Simulation summary

According to r²SCAN, InSb (F-43m) with Si replacing 1.56% of the In atoms (2.3×10²⁰ cm⁻³) (periodic impurity array (q = 0), undoped r2SCAN+rVV10 latt. params., w/o SOC) (remark: not checked against measurements) has a number of free electrons per dopant of 1.
According to HSE06 on r²SCAN+rVV10 geometries, 2H-MoS2 (space group P63/mmc) with Nb replacing 3.12% of the Mo atoms (5.8×10²⁰ cm⁻³) (bulk layered host at its undoped r2SCAN+rVV10 lattice constants, regularly spaced neutral dopants, without spin-orbit effects) (remark: not checked against measurements) has a Fermi level below the valence band edge (undoped host with as many holes in rigid bands) of 0.343 eV and a density of states at the Fermi level (undoped host with as many holes in rigid bands) of 2.7e+21 per eV per cm³.
At the RPBE//rev-vdW-DF2 level, the reaction SiClI* → SiI* + Cl* on Co/Si-terminated CoSi2(110) (remark: the barrier may be too low, as DFT didn't follow the whole path) shows an activation barrier from the adsorbed reactant of 0.49 eV.
At the r²SCAN level, an O atom (bonded to 2 In and 1 Ga; 3.08 Å from the defect) at interstitial H (charge +1; as a hydroxyl; nearest metals Ga at 2.5 Å, In at 2.6 Å, In at 2.7 Å, In at 2.8 Å and In at 2.8 Å) in a-In–Ga–Zn–O with cation ratio In:Ga:Zn = 3:2:1 (remark: not checked against measurements; a learned potential made the glass; without the cell's charged background, about 0.2 eV higher per unit of positive charge; with the core hole its sign may differ) shows an initial-state O 1s binding-energy shift (relative to its element's mean in the defect-free film) of 0.01 eV and an initial-state O 1s binding-energy shift (relative to the same atom without the defect) of 0.34 eV.
According to HSE, the Cl adatom on the S side of free-standing monolayer Janus 2H-WSSe has a most stable charge with Fermi level in mid gap of 0.00 e, a highest stable charge of 1 e and a lowest stable charge of -1 e.
According to r²SCAN-D4//ωB97X-D3(BJ), gaseous PtCl2(tmeda) (name: dichloro(tetramethylethylenediamine)platinum) (remark: not checked against measurements) has a vertical ionization energy of 7.31 eV, an adiabatic ionization energy of 7.25 eV, an adiabatic electron affinity (the anion is in loosely held pieces) of 0.56 eV and an anion vertical detachment energy (the anion is in loosely held pieces) of 3.35 eV.
According to RPBE, Mn_2 on W(110)-(2×1)-O (0.5 ML, threefold hollow sites) (lowest-energy configuration found, surface reaction allowed) (remark: the same calculation in r2SCAN+rVV10 missed its lab check; it reacts with the surface, and a lower structure may well be missing) has a binding energy per atom against isolated adatoms (positive if bound) of 0.09 eV and a binding energy per atom against free atoms (positive if bound) of 2.26 eV.
At the r²SCAN+rVV10 level, Hf0.5Zr0.5O2:(Al,P) in the polar Pca2₁ phase, on 3.12% and 3.12% of cation sites respectively (stress-free, single Hf15Zr15AlPO64 special quasirandom structure, collective polarization reversal through the nonpolar tetragonal intermediate) (remark: the tetragonal structure is distorted) shows a volume per cation site (at the transition state) of 33.45 Å³ and a calculated band gap (at the transition state) of 4.40 eV.
According to optB88-vdW on rev-vdW-DF2 geometries, an ordered monolayer of the carboxylic acid C7HF5O2 (R-COOH → RCOO* + ½ H2, R = pentafluorophenyl) on (111) face of bare iridium (molecular coverage 2.62 nm⁻², 1 per periodic cell) (remark: this kind of calculation missed its lab check; such changes were mostly too negative; noisy by about 0.05 eV) has a change in work function on coating of -0.41 eV.
At the ωB97M-V/SMD//B3LYP-D4 with no outer waters level, the aqueous equilibrium [Ru(C2O4)2(H2O)2]⁻ + C2O4²⁻ ⇌ [Ru(C2O4)3]³⁻ + 2 H2O (ligand, in any protonation state: oxalate) (remark: this method missed its lab check; the method's mean absolute error on like measurements is 9.3 log units) shows a log10 of the binding constant at 25 °C of 13.7 and a standard Gibbs energy of reaction at 25 °C of -78.3 kJ/mol.
At the HSE06 ΔSCF on r²SCAN+rVV10 geometries level, a surface Ti atom (bonded to 5 O, and to O of the adsorbate; 2.5 Å below the adsorbate-free surface's top heavy atom) beside intact adsorbed HCOOH on chlorinated rutile TiO2(110), with 2.6 terminal Cl and 2.6 bridging Cl per nm² (surface coverage 0.87 nm⁻²) (remark: its lab check passed, but had no case like this; the substrate's Ti line converged slowly; less sure, as electrons probably drifted into a level that the hole pulls down; less sure for a transition metal in a compound) shows a core-level Ti 2p3/2 binding-energy shift (relative to the substrate's own line) of 0.17 eV.
According to HSE, Ba on Hf's site next to interstitial F in monoclinic HfO2 [P21/c] (charge 0, spin 1/2, about C1 symmetry, nucleus: O with 1 O at 1.45 Å, 2 Hf at 2.09 to 2.77 Å and 1 Ba at 2.70 Å, part of the defect, 4.78 Å from the atom with the most spin) (remark: a lower, rearranged state exists) has an isotropic ¹⁷O hyperfine coupling a of -0.80 MHz, an axial ¹⁷O hyperfine coupling b (A∥ = a + 2b) of -0.48 MHz, a quadrupole coupling eQVzz/h of ¹⁷O of -20.2 MHz, a field-gradient asymmetry η of 0.27, a net spin on the atom (in its Voronoi cell) of 0.002 electrons and a net p spin on the atom (in its PAW sphere) of 0.002 electrons.